non-crystalline HfSiO4, reaction Si-O + NH3 → Si-NH2 + H-O of one molecule with one Si-O bond, a single typical 1.62 Å bond between the attacked Si (bound to 4 O) and the leaving O (bound to 2 Si, bond angle 133°)
functional: transition-state theory on r2SCAN+rVV10
remark: not checked against measurements; a learned potential made the glass; other bonds change too; may be several orders of magnitude too high; the search is unsure in glasses with a metal; includes the molecule's move from another atom, where it may react more easily; a higher saddle may lie on the way; the search may have missed a lower form; no tunnelling or back reaction
log10 of the rate constant in s⁻¹ from the pre-reaction complex at 25 °C: -11.4

bare (100) surface of MgO, etch step CF3I(g) → CF3 (on 2 Mg and 1 O) + I (on 2 Mg), with the surface's Mg-O parted (CF3I breaking its C-I bond), periodic slab with a lateral area of 1.41 nm²
functional: r2SCAN+rVV10
remark: charges from the smooth valence density
Bader effective charge of the reacting Mg atom at the reaction's saddle point: 1.67 e
Bader effective charge of the reacting O atom at the reaction's saddle point: -1.32 e
Bader effective charge of the reacting C atom at the reaction's saddle point: 1.92 e
Bader effective charge of the reacting I atom at the reaction's saddle point: -0.36 e

a free-standing (111) film of 6 cation layers cut from monoclinic (P21/c) ZrO2, bare, doped with 1 Si for Zr per 49 Å² cell, dopants in the middle layers
functional: one-shot HSE06 on r2SCAN+rVV10 orbitals and geometries
remark: not checked against measurements; the k-mesh can miss a band edge
ionization energy of the surface with the higher vacuum level: 7.83 eV
ionisation energy I measured to the lower of the slab's two vacuum levels: 7.42 eV
depth of the conduction band minimum below the higher of the two surface vacuum levels: 2.79 eV
EEA on the low-vacuum-level side of the slab: 2.37 eV
computed bandgap (counting any surface states): 5.05 eV

hexagonal Co (P63/mmc), substrate-free layer, 1.1 nm thick, parallel to the (11-20) plane, 9 atomic layers thick, [0001] transport at 300 K, states projected onto atom-centered spheres
functional: PBEsol
remark: a lower magnetic state may have been missed
fraction of the ballistic conductance carried by layer 1 from the top: 10.2 %
fraction of the ballistic conductance carried by layer 2 from the top: 10.2 %
fraction of the ballistic conductance carried by layer 3 from the top: 11.9 %
fraction of the ballistic conductance carried by layer 4 from the top: 11.7 %
fraction of the ballistic conductance carried by layer 5 from the top: 11.9 %

fluorinated anatase TiO2(001) with 4.7 terminal F per nm², after adsorption of 6.2 HF per nm², reaction HF(g) → HF(surface, split or whole), lateral cell area of 1.28 nm²
functional: RPBE//r2SCAN+rVV10
remark: not checked against measurements; a rebuilt layer, which a real surface needn't reach
coverage-averaged reaction energy, 0 → this coverage: -0.57 eV
mean ΔE_rxn from 4.7 nm⁻² up to this coverage: -0.47 eV

diamond (C), S–Ge complex (S_C–Ge_C), charge -1, spin 1/2, about Cs symmetry, nucleus: C with 4 C at 1.50 to 1.58 Å, 1.5 Å from the atom with the most spin
functional: r2SCAN on HSE06 geometries
remark: in a test radical the isotropic part was over 25% off the all-electron value
carbon-13 contact hyperfine coupling: 51.3 MHz
axial component b of the carbon-13 hyperfine tensor (A∥ = a + 2b): 1.07 MHz

monoclinic HfO2(-111), initially bare, with O replaced by 2 Br at 5.3 per nm², recoil ejection of HfBr2 from the surface, 12.2 eV recoil of HfBr2 as a whole along the outward surface normal, 3 Hf-Br and 1 Hf-O bonds to the surface, Hf 2.07 Å below the highest atom, 1.31 nm² cell, 0 K, single trajectory, departing fragment = kicked atoms plus any ligands still attached, minus any atoms that broke away
functional: r2SCAN molecular dynamics
remark: may be off, as the trajectory didn't conserve energy well
E_kin,n of the outgoing fragment at 220.09 fs: 2.05 eV
E_kin,n of the outgoing fragment at 272.49 fs: 1.24 eV
E_kin,n of the outgoing fragment at 326.73 fs: 1.99 eV

Ta diffusion along the coincidence interface of Mo(001) with TiN(001), matched at 8:9 surface cells, rotated by 45°, TiN strained by -0.7% and -0.7%
functional: PBEsol
remark: the same calculation in r2SCAN missed its lab check; an idealized interface
Em(Ta_Mo–V_Mo) along [010]: 1.95 eV
Em(Ta_Mo–V_Mo) along [-100]: 1.95 eV

*CHC(C)NH → *CHC(C)N + *H on the Co/Si-terminated CoSi2(110) facet
functional: r2SCAN+rVV10//rev-vdW-DF2
remark: the same calculation in rev-vdW-DF2 missed its lab check
activation energy (Ea) relative to the adsorbed reactant state: 1.02 eV

tetragonal tungsten silicide WSi2 (I4/mmm), substrate-free layer, 1.14 nm thick, parallel to the (110) plane, thickness: 5 atomic layers, top-side adsorbate: ordered F at 5.6 atoms/nm², temperature: 300 K, transport direction: [1-1-1]
functional: PBEsol on rescaled r2SCAN geometries
remark: not checked against measurements; functionals differ widely on its moments
Sharvin conductance per unit width: 7.23 G₀/nm
ballistic conductance per unit cross-sectional area: 0.494 ×10¹⁵ S/m²
ballistic G/A as a fraction of the bulk value: 2.94
electrical conductivity normalized to the bulk value for the same constant relaxation time: 1.40
ballistic conductance relative to the clean film along the same crystal direction: 1.10

gaseous Fe(C16H23Si)2 (C16H23Si has SMILES CC(C)(C)c1c[c-]([Si](C)(C)C)c2ccccc12), of the crystal in space group P21/c, Z = 4 (primitive cell), ordered model of a disordered structure
functional: rev-vdW-DF2
molecular dipole moment: 0.28 D
average Fe–C bond length: 2.084 angstrom

an adlayer of atomic Cu on Al/Cu-terminated η2-CuAl(001) (axes b < c < a), 1.23 nm² cell
functional: r2SCAN+rVV10//rev-vdW-DF2
remark: not checked against measurements
mean formation energy per adsorbate at 0.8 per nm², against Cu(s): 0.84 eV
mean formation energy per adsorbate at 8.1 per nm², against Cu(s): 0.09 eV
mean formation energy per adsorbate at 20.3 per nm², against Cu(s): 0.15 eV
mean formation energy per adsorbate at 23.5 per nm², against Cu(s): 0.15 eV

clean (0001) surface of ruthenium, band of the rock of CH2 bonded to C and three Ru (one mode per cell) at the reacting site after the step ZnEt2 → ZnEt* + Et*, lateral cell size 1.0 nm²
functional: rev-vdW-DF2
remark: such values missed their lab check in r2SCAN+rVV10; the product may have lower forms
harm. freq.: 595 cm^-1

2H-MoS2 (P63/mmc), Rh on Mo's site
functional: DD-RSH-CAM
remark: less sure for a partly filled d or f shell
Ec − ε(0/-): 0.70 eV

gas-phase dissociation AsMe2(OSiMe3) → AsMe2 + OSiMe3
functional: B2GP-PLYP-D3(BJ)//ωB97X-D3(BJ)
remark: not checked against measurements
dissociation energy at 0 K: 3.83 eV

amorphous ternary oxide containing indium and zinc in a mole ratio of 1 to 2, Zn atom (bonded to 4 O; 2.36 Å from the defect) at interstitial H (charge -1; as H on metal; nearest metals Zn at 1.6 Å, In at 2.2 Å, Zn at 2.4 Å, Zn at 3.1 Å and In at 3.3 Å)
functional: LAK on r2SCAN geometries
remark: such values missed their lab check; a learned potential made the glass; usually not the lowest form at this charge
⁶⁷Zn quadrupolar coupling constant C_Q: 18.6 MHz

Zr(NMe2)4 adsorbed on Ge(100)-(2×1), with one OH and one H on each dimer, and every OH on the same side of the row, coverage 0.78 per nm², reacted: ZrC8H25N4 (with H from the surface, on O)
functional: r2SCAN+rVV10
remark: not checked against measurements; other products may be lower
ΔE_ads, reactive, from the gas phase (exothermic < 0): -2.68 eV

shorted thin-film capacitor of wurtzite-structured ZnO(0001) with V-terminated VN(111) as top and bottom electrodes, 8 cation layers thick, rock-salt VN strained to match the film, single domain
functional: r2SCAN+rVV10
remark: not checked against measurements; an electrode reconstructed; an interface reacted; carriers spilled into the film in r2SCAN+rVV10, so barriers and fields reflect a pinned band edge, not the interface
out-of-plane electric field in the film (negative when opposite to the polarization): 7.1 MV/cm

a shorted capacitor of wurtzite GaN (0001) between LaO-ended LaNiO3(001) electrodes, 8 cation planes thick, cubic perovskite LaNiO3 strained to fit the film, single domain
functional: spin-polarized r2SCAN+rVV10 on geometries relaxed without spin
remark: the same calculation in r2SCAN+rVV10 missed its lab check; an electrode reconstructed; an interface reacted; includes any change in the interface's bonding
change in electron barrier height on polarisation reversal (pointing away from the electrode minus towards it): 0.94 eV

cubic Al (Fm-3m), substitutional Ru-Ru pair on Al sites, 108-site supercell, pair separation 4.03 Å, lattice-site separation 3.99 Å, 4 common host neighbors
functional: PBEsol on rescaled r2SCAN geometries
remark: the same calculation in r2SCAN missed its lab check on indium's pairs in Cu and Ag; the interaction reaches far, so further shells and periodic images may matter; may not be converged with the k-mesh
binding energy Eb (positive values indicate an attractive interaction): 0.015 eV

the gas-phase ligand exchange TiHBr3 + SiH4 → TiH2Br2 + SiH3Br
functional: CCSD(T)//ωB97X-D3(BJ)
remark: not checked against measurements
reaction enthalpy ΔHr (298 K): 124.6 kJ/mol

gaseous Co(Me-amd)2, Me-amd: N,N'-dimethylacetamidinate
functional: r2SCAN-D4//ωB97X-D3(BJ)
doublet–quartet gap, E_doublet − E_quartet: 2.8 kJ/mol

gaseous TiCl3(hmds), name: (bis(trimethylsilyl)amido)trichlorotitanium
functional: binary-encounter-Bethe (BEB) theory on Hartree-Fock orbitals with an ωB97M-V threshold
remark: not checked against measurements
electron-impact total ionization cross section (TICS) at 70 eV: 35.8 Å²
electron-impact total ionization cross section (TICS) at 100 eV: 34.7 Å²
electron-impact total ionization cross section (TICS) at 200 eV: 27.4 Å²
electron-impact total ionization cross section (TICS) at 500 eV: 15.9 Å²
electron-impact total ionization cross section (TICS) at 1000 eV: 9.62 Å²

β-Si3N4(0001) with 6.0 NH2/nm² and 6.0 NH/nm², band of the twist of NH2 bonded to two Si (mixed with the Mo-N stretch of N bonded to Mo and Si; one mode per cell) at the reacting site after the step N-H* + MoF6 → N-MoF5* + HF, lateral cell size 1.5 nm²
functional: r2SCAN+rVV10
remark: not checked against measurements; other bonds also changed, which the equation doesn't show; the product may have lower forms
IR intensity per cell with the field normal to the surface: 45 km/mol